Simulation summary

Compound; Symmetry; Case; Theory; Result
Cr5GeB2; I4/mcm; plane: (0 0 1), along: 1 0 0; DFT-PBEsol; "ideal shear strength 28.0 GPa; shear strain at the peak stress 22 %"
Nb3AlC2; P63/mmc; -; DFT (r2SCAN); net magnetic moment 0.00 μB per atom
BaW2O9Se; P2_1; -; hybrid DFT (HSE06); computed band gap 5.14 eV
C14 ZrAl2; P63/mmc; -; hybrid DFT (HSE06); "bulk modulus in HSE06 121 GPa; shear modulus in HSE06 99 GPa; Young's modulus in HSE06 233 GPa"